hexagonal YScH₂Cl₄ (space group P6̄m2) | r²SCAN+rVV10 | field gradient Vzz (Y) 5.85 ×10²¹ V/m² | field gradient's asymmetry (Y) 0.00 | field gradient Vzz (Sc) 2.32 ×10²¹ V/m² | field gradient's asymmetry (Sc) 0.00 | quadrupole coupling size (Sc) 12.4 MHz | highest NQR line (Sc) 2.65 MHz
orthorhombic CaMg₂Au (space group Cmcm) | DFT-r2SCAN | field gradient Vzz (Ca) 2.43 ×10²¹ V/m² | field gradient's asymmetry (Ca) 0.60 | quadrupole coupling size (Ca) 2.40 MHz | highest NQR line (Ca) 0.494 MHz | field gradient Vzz (Mg) -0.94 ×10²¹ V/m² | field gradient's asymmetry (Mg) 0.94